PBEsol run on BaLaOs2N4 (P4/mmm) finished: density = 9.91 g/cm³, states at Fermi level = 0.28 per eV per atom
r2SCAN+rVV10 run on IrLa2I (R-3m) finished: density = 7.81 g/cm³, energy above competing phases = 29 meV/atom, cohesive energy = 5.58 eV/atom, states at Fermi level = 0.37 per eV per atom
rev-vdW-DF2 run on HgPSe2S (P-1) finished: density = 5.56 g/cm³, energy above competing phases = -3 meV/atom
r²SCAN run on AlZnNi2 (Fm-3m) finished: density = 7.47 g/cm³, energy above competing phases = 7 meV/atom, cohesive energy = 4.05 eV/atom, states at Fermi level = 0.50 per eV per atom
r2SCAN+rVV10 run on AgCsTe (P4/nmm) finished: density = 5.86 g/cm³, energy above competing phases = 36 meV/atom
r2SCAN+rVV10 run on PtMg2 (I4/mcm) finished: density = 7.28 g/cm³, energy above competing phases = -12 meV/atom, cohesive energy = 3.95 eV/atom, states at Fermi level = 0.25 per eV per atom
r²SCAN run on HfBa2O4 (I4/mmm) finished: density = 7.34 g/cm³, energy above competing phases = -10 meV/atom, cohesive energy = 6.54 eV/atom
r2SCAN+rVV10 run on SnO (Iba2) finished: density = 5.65 g/cm³, energy above competing phases = 62 meV/atom, cohesive energy = 4.51 eV/atom; vs lab value: SnO (P4/nmm): cohesive energy 833 kJ/mol, or 4.32 eV per atom (heats of formation); SnO (tP4, P4/nmm): density 6.45 g/cm³
r2SCAN+rVV10 run on BiTlSe2 (P3m1) finished: density = 8.01 g/cm³, energy above competing phases = 8 meV/atom, cohesive energy = 3.07 eV/atom
r²SCAN run on AcYF6 (Pm-3) finished: density = 7.30 g/cm³, cohesive energy = 5.91 eV/atom
PBEsol run on CuPaCl6 (R-3) finished: density = 4.15 g/cm³
r2SCAN+rVV10 run on MgInCl3 (Pm-3m) finished: density = 3.38 g/cm³, energy above competing phases = 24 meV/atom, cohesive energy = 3.40 eV/atom
r²SCAN run on BiSnTl (Imm2) finished: density = 9.38 g/cm³, energy above competing phases = 112 meV/atom, cohesive energy = 2.44 eV/atom, states at Fermi level = 0.44 per eV per atom
r²SCAN run on NaAgAs2S4 (P1) finished: density = 3.88 g/cm³, cohesive energy = 3.10 eV/atom
r²SCAN run on PdCuLiO2 (Cmcm) finished: density = 6.90 g/cm³, energy above competing phases = 23 meV/atom, cohesive energy = 4.09 eV/atom, states at Fermi level = 0.30 per eV per atom
r²SCAN run on InMgP3O9 (P-6c2) finished: density = 3.27 g/cm³, energy above competing phases = 63 meV/atom, cohesive energy = 5.19 eV/atom